With ωB97M(2)//PBE0-D3(BJ), we obtain for the gas-phase reaction Ta(NtBu)(NEtMe)3 + H2 → Ta(NtBu)H(NEtMe)2 + HNEtMe (remark: not checked against measurements) a one-step activation enthalpy at 298 K relative to the separated reactants of 102.2 kJ mol⁻¹.